BHF(ads) → BF(ads) + H(ads) on the Ir(100) surface by r2SCAN+rVV10//rev-vdW-DF2 (remark: the same calculation in rev-vdW-DF2 missed its lab check; the saddle is mainly another motion than the bond's breaking) -> transition-state energy relative to the adsorbed reactant 0.00 eV
Rh(acac)3* decomposition to Rh(acac)2* and acac* over Rh(100), acac: acetylacetonate by optB88-vdW//rev-vdW-DF2 (remark: the same calculation in rev-vdW-DF2 missed its lab check; DFT didn't follow the whole path) -> transition-state energy relative to the adsorbed reactant 0.66 eV, E_TS relative to the gas-phase reactant -2.26 eV